Simulation summary

Calculations on free-standing single layer of 1T-HfSe₂ with one adsorbed nickel atom with r2SCAN+rVV10 (remark: the same atoms are lower as another defect; such values missed their lab check) yield a (0/1+) level relative to the valence band maximum of 0.04 eV, a (0/1+) level's depth below the conduction band minimum of 0.91 eV and a (+1/0) transition level referenced to vacuum of -5.86 eV.
With ωB97M-V//ωB97X-D3(BJ), we obtain for the gas-phase dissociative ionization e⁻ + Ga(allyl)2 → Ga(allyl) + allyl⁺ + 2 e⁻ (remark: not checked against measurements) a 0 K thermochemical limit for the reaction of 8.56 eV.
Calculations on subsurface interstitial F under the Si-terminated tetragonal MoSi2(112) surface (1.2 F atoms/nm², most stable site 2.15 to 4.3 Å deep) with rev-vdW-DF2 yield a maximum displacement of the host atoms of 0.94 Å and a host-lattice distortion energy E_dist of 2.20 eV.
Calculations on the reaction NH* → H* + N* on Si-terminated CoSi2(111) with harmonic transition-state theory on r2SCAN+rVV10//rev-vdW-DF2 (remark: the same calculation in rev-vdW-DF2 missed its lab check on barriers) yield a log10 of the forward rate constant in s⁻¹ at 200 °C of -5.0, a log10 of the forward rate constant in s⁻¹ at 300 °C of -1.8 and a log10 of the forward rate constant in s⁻¹ at 400 °C of 0.5.
With r2SCAN, we obtain for the H-S pair, with H interstitial and S substituting off-center for Al, in Al (aluminium) [Fm3̄m, no. 225] (4.40 Å pair in a 108-site cell, first shells of 4 Al for H and 4 Al for S, 1 host atom common to both) (remark: not checked against measurements; may include binding to the vacancy beside S) a binding energy of the complex (positive if association is favoured) of 0.018 eV.
Calculations on an O dangling bond (backed by two Hf) with added H near the interface of amorphous HfO2 on monolayer WSe2 (1.6 Å into the amorphous HfO2 from interface 1) with r2SCAN+rVV10 (remark: one site in one model; a lower structure may be missing; not checked against measurements) yield a binding energy (positive if bound) relative to interstitial H 5.3 Å into the amorphous HfO2 (Fermi level at the VBM of monolayer WSe2) of 1.25 eV, a binding energy (positive if bound) relative to interstitial H 5.3 Å into the amorphous HfO2 (Fermi level at mid-gap of monolayer WSe2) of 1.25 eV and a binding energy (positive if bound) relative to interstitial H 5.3 Å into the amorphous HfO2 (Fermi level at the CBM of monolayer WSe2) of 0.97 eV.
With LAK on r2SCAN geometries, we obtain for a Ga atom (bonded to 5 O at 1.84 to 2.08 Å) in amorphous gallium zinc oxide with an atomic Ga:Zn ratio of 5:1 (no defects, quench #2) (remark: such values missed their lab check; a learned potential made the glass) a C_Q(⁷¹Ga) of -24.3 MHz.
Calculations on aqueous Ge–N bond cleavage by H2O in Ge(OH)₃-NH₂ (oxidized Ge nitride surface cluster) (pure water, 3 explicit water molecules added, via the associative pathway) with LC-ωPBE-D3(BJ)/SMD//B3LYP-D4 (remark: this method missed its lab check) yield a Gibbs free energy of activation ΔG‡ at 25 °C for the greatest climb from the reactants or any previously reached minimum of 45.5 kJ mol⁻¹ and a decadic logarithm of the Eyring–Polanyi rate per bond in s⁻¹ at 25 °C in neat water of 4.8.
Calculations on an O atom (bonded to 2 In and 2 Zn at 1.97 to 2.15 Å) in amorphous In-Ga-Zn oxide (In:Ga:Zn = 4:2:3) (defect-free, quenched sample 6) with r2SCAN with semicore states (remark: such values missed their lab check; a learned potential made the glass) yield a ¹⁷O C_Q of 1.70 MHz.
Calculations on gaseous RhF4 (name: rhodium tetrafluoride) with B2GP-PLYP-D3(BJ)//ωB97X-D3(BJ) yield a ΔEel(quartet → doublet) of 0.70 eV.
With PBEsol, we obtain for a surface step running in the [011] direction on the (100) facet with aluminum termination of NiAl (nickel monoaluminide) [Pm3̄m, no. 221] (not reconstructed, height of one monolayer) (remark: not checked against measurements; fitted to a few narrow terraces) a step-step repulsion strength A (energy per length A/w² at step spacing w) of 541 meV Å.
Calculations on a bilayer of α-In2Se3-type Ga2S3 (fourfold side down) in AbBcA CaAbC stacking (sites lettered from the bottom, anions in capitals) with HSE06-D3(BJ) on r2SCAN+rVV10 geometries (remark: not checked against measurements) yield a Δφ (electrostatic potential in vacuum, above minus below) of -3314.9 mV.
Calculations on the gas-phase reaction La(OtBu)3 + NH3 → La(NH2)(OtBu)2 + tBuOH with ωB97M(2)//PBE0-D3(BJ) (remark: not checked against measurements; the saddle lies below the separated products; the reactants first form a complex; the barrier from the reactants' complex may be much higher) yield a single-step enthalpy of the transition state relative to separated reactants at 298 K of -6.6 kJ mol⁻¹.
With RPBE on rescaled r2SCAN geometries, we obtain for a freestanding 1.06 nm (100) film of TiN (titanium(III) nitride) [Fm3̄m, no. 225] ([011] transport, 5 ML slab, 300 K) (remark: not checked against measurements) a Sharvin conductance per unit width with EF shifted by -0.2 eV of 16.1 G₀/nm, a Sharvin conductance per unit width with EF shifted by -0.1 eV of 16.8 G₀/nm, a Sharvin conductance per unit width with EF shifted by +0.1 eV of 17.4 G₀/nm and a Sharvin conductance per unit width with EF shifted by +0.2 eV of 17.6 G₀/nm.
Calculations on the Bi_Si-Siᵢ complex in elemental silicon-I (charge -1, Cs symmetry, atom: the defect's Si, with 4 Si and 1 Bi as neighbours) with HSE06 at r2SCAN's lattice (remark: further local modes may be missing) yield a highest local vibrational mode (LVM) frequency with only this atom allowed to move (64-site supercell, single-k-point sampling) of 390 cm^-1.
With PBE0-D3(BJ)//ωB97X-D3(BJ), we obtain for the ionizing electron–SbO(OH)₂ collision producing SbO(OH) + OH⁺ + 2e in the gas phase (remark: not checked against measurements) a 0 K thermochemical limit for the reaction of 14.88 eV.
With HISS, we obtain for H interstitial (H_i) near the interface, nitrided SiO₂ on 4H-SiC polar faces (in amorphous SiO₂, 1.1 Å from interface 1 (nitrided SiO₂ on Si-face 4H-SiC(0001)), bonded to 1 C for q = +2 and 1 Si for q = -1) (remark: one site in one model; includes a wider rearrangement of the stack; the same calculation in HSE06 missed its lab check) a position of the +2/+1 charge transition level relative to the valence-band maximum of 4H-SiC of 0.14 eV.
With r2SCAN+rVV10, we obtain for bare tetragonal SrTiO3(001), SrO-ended (remark: the real surface's reconstruction is left out; a thin slab's edges, which may be those of its other face) a valence band maximum relative to vacuum of -4.12 eV and an EC relative to E_vac of -1.72 eV.
Calculations on AbA/BcB/CaC/AbA/BcB-stacked 5L MoSe₂ (bottom-up stacking notation, uppercase anions) with rev-vdW-DF2 (remark: not checked against measurements) yield an average electrostatic potential at the atoms of layer 2 relative to those of layer 1 (layers numbered from the bottom) of -43.3 mV, an average electrostatic potential at the atoms of layer 3 relative to those of layer 2 (layers numbered from the bottom) of -54.6 mV, an average electrostatic potential at the atoms of layer 4 relative to those of layer 3 (layers numbered from the bottom) of -54.8 mV and an average electrostatic potential at the atoms of layer 5 relative to those of layer 4 (layers numbered from the bottom) of -63.3 mV.
With rev-vdW-DF2, we obtain for *CH₂OH → *HCHO + *H on theta-CuAl₂(001) (Al-terminated) a TS O···H distance (bond cleavage) of 1.29 Å, a ν‡ (magnitude of the imaginary frequency, fixed slab) of 1241 cm^-1, a net atomic Bader charges summed over the adsorbate in the transition state of -1.54 e and a ZPE difference between transition state and initial state of -0.17 eV.
Calculations on the Cu_Mo defect in Mo (molybdenum) [Im3̄m, no. 229] with PBEsol (remark: this method missed its lab check) yield a one third of the trace of the isotropic elastic dipole tensor, Tr(P)/3 (positive if the defect expands the lattice) of -5.3 eV.
With HSE06 (partly with r2SCAN force constants) + T-matrix and Boltzmann transport, we obtain for the Se_C defect in 3C-carborundum [F4̄3m, no. 216] (defect charge +1, spin moment 1 μB, 1×10²⁰ defects per cm³, 300 K, BTE-RTA, phonon-electron scattering not included) (remark: the same calculation in r2SCAN missed its lab check on dopants that give free carriers; the defect's scattering is probably a little low; leaves out scattering by the defect's spin or reorientation; may not be converged in the phonon mesh) a phonon frequency at 50% cumulative lattice thermal conductivity of 2.1 THz and a MFP below which phonons contribute 50% of the lattice thermal conductivity of 2100 nm.
With HSE06 (partly with r2SCAN force constants) + T-matrix and Boltzmann transport, we obtain for the As_O defect in sapphire (aluminum(III) oxide) (-1 charge state, excluding phonon scattering by free carriers, isotropic average) (remark: the same calculation in r2SCAN missed its lab check on dopants that give free carriers; the defect's scattering is probably a little low) a threshold defect concentration (10% decrease in lattice thermal conductivity κ_lat, 300 K) of 1.5e+19 per cm³ and a threshold defect concentration (50% decrease in lattice thermal conductivity κ_lat, 300 K) of 2.3e+20 per cm³.
Calculations on the reaction B-N + NH3 → B-NH2 + H-N of one molecule with one B-N bond in SiBCN glass (H atomic fraction 8%, model stoichiometry Si₂₈B₂₄N₅₄C₈H₁₀) (averaged over 3 representative bonds) with r2SCAN+rVV10 (remark: barely checked against measurements; the glass is a bond-switching model; this glass's gap and easiest reactions may be those of defects; probably about 0.2 eV too low, to judge by coupled cluster on molecules; at some sites the attacked bond doesn't fully break; at some sites it includes the molecule's move from another atom, where it may react more easily) yield an activation energy relative to the molecule's lowest-energy state next to the bond of 2.30 eV.